DFT results

## MoPoO5 (space group P-1)
r2SCAN results
enthalpy of formation: -1.65 eV/atom

## K3LiSi4 (space group P213)
r2SCAN+rVV10 results
enthalpy of formation: -0.14 eV/atom

## ZnSiN2 (space group P3m1)
HSE06 results
enthalpy of formation: -0.41 eV/atom

## KW3Si6 (space group C2/m)
r2SCAN+rVV10 results
enthalpy of formation: -0.20 eV/atom

## Pt8Sn (space group P-31m)
r2SCAN results
enthalpy of formation: -0.15 eV/atom

## LuCuO2 (space group R-3m)
optB86b-vdW results
enthalpy of formation: -2.48 eV/atom

## La7PdTa7MoO32 (space group P1)
r2SCAN results
enthalpy of formation: -3.24 eV/atom

## CaZr3C2N2 (space group R-3m)
r2SCAN results
enthalpy of formation: -1.36 eV/atom

## Zr3Os3BP2 (space group P-62m)
PBEsol results
enthalpy of formation: -0.93 eV/atom

## MgPtZn2 (space group I4/mmm)
r2SCAN results
enthalpy of formation: -0.54 eV/atom

## RbInSb (space group C2/m)
r2SCAN+rVV10 results
enthalpy of formation: -0.51 eV/atom

## In15AlN16 (space group I-43m)
r2SCAN+rVV10 results
enthalpy of formation: -0.22 eV/atom

## Cs2BiInS4 (space group P2/c)
r2SCAN+rVV10 results
enthalpy of formation: -1.01 eV/atom

## Cd2B2O5 (space group P-1)
r2SCAN results
enthalpy of formation: -2.06 eV/atom

## Mo8Si15P (space group P4mm)
r2SCAN results
enthalpy of formation: -0.45 eV/atom

## ThMgCu (space group P-62m)
r2SCAN results
enthalpy of formation: -0.10 eV/atom

## Na2Mo3F20 (space group P-3)
r2SCAN+U+rVV10 results
enthalpy of formation: -2.62 eV/atom

## LiAlSnTa2WO12 (space group P-421m)
r2SCAN results
enthalpy of formation: -2.69 eV/atom

## Li5Ga2C12 (space group P-3m1)
r2SCAN+rVV10 results
enthalpy of formation: -0.09 eV/atom

## Zr18SnC17 (space group P-31m)
r2SCAN results
enthalpy of formation: -0.86 eV/atom

## MgScInS4 (space group P2/c)
r2SCAN+rVV10 results
enthalpy of formation: -1.55 eV/atom

## CuScTiSe2S2 (space group P4122)
r2SCAN results
enthalpy of formation: -1.42 eV/atom

## Rb6Cu3MnTa2Se4S8 (space group Fddd)
r2SCAN results
enthalpy of formation: -1.14 eV/atom

## Sc5Zr4N10 (space group C2/m)
r2SCAN+rVV10 results
enthalpy of formation: -2.07 eV/atom

## kagome Fe3Sn2 (space group R-3m)
r2SCAN results
enthalpy of formation: 0.07 eV/atom

## MgZnSi2O6 (space group R3)
r2SCAN results
enthalpy of formation: -2.56 eV/atom

## CoPtP (space group P4/nmm)
r2SCAN results
enthalpy of formation: -0.42 eV/atom

## Ca2Ge3O8 (space group C2/m)
HSEsol results
enthalpy of formation: -2.33 eV/atom

## CsLiSn2 (space group P-1)
r2SCAN+rVV10 results
enthalpy of formation: -0.35 eV/atom

## V2O5 (space group P4mm)
HSE06 results
enthalpy of formation: -2.34 eV/atom
observed: V2O5 (Pmmn): formation enthalpy = -1551.3 kJ/mol (298 K)

## CoPdN (space group P4/mmm)
r2SCAN results
enthalpy of formation: 0.22 eV/atom

## MgHg3SeS3 (space group Pmm2)
r2SCAN+rVV10 results
enthalpy of formation: -0.56 eV/atom